{"compound": "CMn2Na2S", "space_group": "P4mm", "method": "DFT (LDA)", "computed band gap [eV]": 0.0}